When the ZrW2/AlN(0001) contact is calculated with r2SCAN with HSE06 band edges (remark: this method failed its lab check), the electron barrier is 3.11 eV and the hole barrier is 2.50 eV.
We ran r2SCAN meta-GGA on Co in Ru and found that its slope of the stacking-fault energy is -12.929 mJ/m² per at.%, its stacking-fault energy of the pure metal is 702.062 mJ/m² and its volume added per dissolved atom is -2.318 Å³.
When Pbam Pb3O4(100) on F-43m SiGe(110) is calculated with r2SCAN+rVV10, the work of separation is 2.29 J/m², the shortest distance across is 1.62 Å and the interface dipole is 0.20 eV.
When the V3Ge(100) [Pm-3n]/GeSe(100) [Pnma] contact is calculated with r2SCAN+rVV10 with HSE06 band edges (remark: this method failed a lab check: a barrier's change between two metals on one substrate), the electron barrier is 0.40 eV and the hole barrier is 0.93 eV.